Calculated properties

compound  symmetry  case  theory  density of states within about 0.4 eV of the Fermi level [states/eV per atom]
Hf₃SiC  Cmcm  neutral missing carbon atom (v_C), 30 atoms per supercell  DFT (r2SCAN)  0.505